DFT results

β-Si3N4, Pt-on-Si substitution (PtSi), charge 0, atom: N with 3 Si at 1.78 to 1.81 Å and 1 Pt at 2.45 Å, 2.5 Å from the defect
functional: DFT (r2SCAN)
N Bader charge q (ground state): -2.16 e
Bader charge difference Δq of N (defective minus pristine crystal): 0.15 e